Calculated properties

When TbSe (Fm-3m) is measured, a = 5.741 Å (NaCl type). According to DFT (PBEsol), rock salt terbium monoselenide has a cell length a of 5.740 Å, a calculated density of 8.357 g/cm^3, an average nearest-neighbor distance ⟨d<sub>NN</sub>⟩ of 2.870 Å and a minimum atomic pair distance r<sub>min</sub> of 2.870 Å.